{"formula": "rhombohedral LiYS2", "sg": "R-3m", "xc": "the study of doping limits (r²SCAN+rVV10, against HSE06's band edges)", "Fermi-level limit for hole doping, measured upward from the top of the valence band [eV]": 0.84, "n-type doping limit below the conduction band minimum [eV]": -0.38}
{"formula": "LuYO3", "sg": "Pnma", "xc": "DFT-r2SCAN", "mean atomic volume [A^3/atom]": 13}